Computed values

Compound	Space group	Case	Functional	Remark	Result
layered hexagonal phase of ZnO with a strontium cation fraction of 4.17%, constrained to stay flat	-	zero pressure, one Zn46Sr2O48 SQS	r2SCAN	not checked against measurements	lattice parameter a 3.446 Å; c-axis length 4.523 Å
bare W(110)	-	ordered monolayer of the alcohol C12H26O (R-OH → RO* + ½ H2, R = dodecyl), 3.54 molecules per nm², 1 per cell	rev-vdW-DF2	this kind of calculation missed its lab check; such changes were mostly too negative	ΔΦ -2.12 eV
the reaction SiClF3* → SiClF2* + F* on Si-terminated NbSi2(10-12)	-	-	rev-vdW-DF2	-	stretched Si-F bond length in the TS geometry (bond breaking) 1.72 Å; transition-state imaginary-mode wavenumber with immobile slab atoms, sign dropped 71 1/cm; Q_ads^TS (Bader, net) -0.38 e; zero-point energy correction to the forward activation energy -0.04 eV
Si (001) 2x1 (clean surface)	-	reaction NH3(g) → NH2* + H* (dissociative adsorption) at facing atoms of two dimer rows (bare Si and bare Si), periodic cell with a 2.36 nm² cross section	HSE06-D3(BJ)//r2SCAN+rVV10	its k-points omit Γ, so the gap may be too wide; the path was followed in a higher electronic state	calculated band gap Eg of the thin slab with its surface states in the product-adsorbed configuration 0.92 eV
β-Ga2O3	No. 12	substitutional W impurity at the Ga site, 6-fold O-coordinated Ga site, mean distance 2.00 Å, total magnetic moment 1 μB for q = +2 and 2 μB for q = +1	HISS	the carrier changes its orbital on the way; such barriers missed their lab check, and real ones can be far lower	nonradiative electron capture barrier in the Marcus approximation, charge state +2 before capture 0.16 eV
wurtzite AlN	P63mc	Y on Al's site next to a vacancy of Al, net spin 3 μB at charge 0 and 2 μB at charge -1	HISS	the spin is unsure; such values missed their lab check	vertical emission energy for radiative capture of an electron by the defect in charge state 0 3.68 eV; E_abs for electron photoemission to the conduction band from q = -1 (vertical) 5.11 eV; Eem for hole capture at q = -1 (vertical, if radiative) 1.51 eV; vertical absorption energy for exciting a valence band electron to the defect at charge 0 2.93 eV
zinc-blende CdS	-	Cu in an interstitial position	DD-RSH-CAM	-	nearest-neighbour Cu–S distance, charge state +2 2.32 Å; nearest-neighbour Cu–S distance, charge state +1 2.48 Å
indium zinc oxide (amorphous, 5 In per 1 Zn)	-	O atom (bonded to 3 In and 1 Zn; to 3 In without the defect; 2.46 Å from the defect) at interstitial H (charge -1; as H on metal; nearest metals In at 2.0 Å, In at 2.0 Å, In at 2.7 Å, In at 3.1 Å and In at 3.2 Å)	LAK on r2SCAN geometries	such values missed their lab check; a learned potential made the glass; usually not the lowest form at this charge; includes a lasting rearrangement of the glass	oxygen-17 quadrupolar coupling C_Q -2.38 MHz